Compound & Symmetry & Functional & Remark & Mixing enthalpy with respect to P4/mmm Mg2Cd2S3Se and P4/mmm Mg2Zn2S3Se [meV atom⁻¹] \\
\hline
ordered Mg0.5Zn0.25Cd0.25S0.75Se0.25 & P4/mmm & rMS-RPBEl & doubtful: the cell and its end members may not have kept one structure & 23.03 \\